Compound; Space group; System; Method; Remark; Fermi contact term for ⁶⁹Ga [MHz]; Ga-69 dipolar hyperfine constant A_dip (A∥ = A_iso + 2A_dip) [MHz]
beta-gallia; C2/m; Sr_Ga, charge +1, spin 1, on the Ga site with 6 O at a mean 2.00 Å, about Cs symmetry, nucleus: Ga with 6 O at 1.92 to 2.07 Å, 3.24 Å from the atom with the most spin, mean of 2 alike; HSE06 hybrid DFT; "a lower, rearranged state exists; the isotropic part lacks core polarization"; -15.6; 0.21